Simulation summary

Task: estimate the HISS result for V_O near the a-ZrO2/a-Al2O3 interface (d_int = 5.2 Å (in a-Al2O3, from interface #1)) (remark: one site in one model; a metastable level in HSE06; the same calculation in HSE06 missed its lab check).
Answer: transition level above valence band of amorphous ZrO2 (+1/0) 2.97 eV